Calculated properties

crystal; symmetry; case; method; remark; magnetic moment per atom [Bohr magnetons per atom]; experiment
VAlO3; No. 12; ↑↑ spin arrangement; vdW-DF2; -; 0.40; -
NiCoFe2; No. 123; -4.5% biaxial (110) strain at constant perpendicular cell length; DFT-LDA; -; 1.90; -
Au2Pt9Mn; No. 123; (100)-plane biaxial strain: -0.75%; OFR2; -; 0.38; -
Mo4Rh8Co3Ru; Cm; -; DFT (PBEsol); -; 0.09; -
TaMo2VSe8; No. 156; +1.5% strain applied along the [11-20] axis; HSEsol; -; 0.13; -
Ag3NiRh2; No. 12; -; DFT-LDA; -; 0.12; -
PdPtCo6; No. 225; -; AM05; -; 1.34; -
FeMnY3Sb3O14; No. 166; -; hybrid DFT (HSE06); -; 0.41; -
MoGd2O2; No. 139; +1% strain applied along the [001] axis; DFT (r2SCAN); -; 3.60; -
In2Co2Ir2ZrHf; No. 115; -; DFT-LDA; -; 0.22; -
Zr2TiVS8; P-3m1; at 4 GPa; rev-vdW-DF2; -; 0.08; -
Fe2Au6Cu; C2/m; -; WC; -; 0.72; -
Co3RuWTi; No. 160; -; DFT (r2SCAN); -; 0.91; -
ZrVS3Se; Pm; +1.5% uniaxial strain along [010], other dimensions held; rVV10; -; 0.17; -
MnMgRb2F6; No. 123; (001)-plane biaxial strain: +1.5%; DFT (r2SCAN); not the ground state; 0.50; -
Co2PtNi3; P3m1; -2.4% biaxial strain in the (0001) plane; DFT (PBEsol); -; 0.91; -
CoAg2Cu2; I4/mmm; +2% biaxial strain in the (001) plane; hybrid DFT (HSE06); -; 0.36; -
MnScCsI6; No. 149; (0001)-plane biaxial strain: -3%; DFT-LDA; -; 0.56; -
Cu2FeSiS4; Pmn21; spins up-up-down-down; hybrid DFT (HSE06); -; 0.00; -
FeBiO3; No. 160; -; rSCAN; -; 1.00; FeBiO3 (perovskite): saturation moment per atom 0.01 μB (in a saturating field, 5 K, weak ferromagnetism of canted antiferromagnet, epitaxial film, SQUID magnetometry)
Mn3CrMo4; No. 123; -; AM05; -; 0.44; -
PtCuNi; No. 74; P = 4.5 GPa; DFT (PBEsol); -; 0.19; -
Cd2Mn2SSe3; P1; +2.4% uniaxial strain along [001]; AK13; -; 0.00; -
Co6SiSb; No. 123; -; hybrid DFT (HSE06); doubtful; 0.05; -